DFT (PBEsol) predicts that hexagonal NiVSb (P63/mmc) has a volume of 14.5 Å³/atom.